DFT results

r²SCAN predicts that Ni impurity in Ru2Al3 (#139) (chemical potentials bounded by the elemental phases or spontaneous vacancy formation, competing compounds not considered) (remark: this method missed its lab check; this route is in doubt) has an activation energy for Ru-vacancy-mediated diffusion at equilibrium under Ru-rich conditions, referenced to the most stable site of 5.73 eV, an activation energy for Al-vacancy-mediated diffusion at equilibrium under Ru-rich conditions, referenced to the most stable site of 2.96 eV, an activation energy for Ru-vacancy-mediated diffusion at equilibrium under Al-rich conditions, referenced to the most stable site of 3.82 eV and an activation energy for Al-vacancy-mediated diffusion at equilibrium under Al-rich conditions, referenced to the most stable site of 7.43 eV.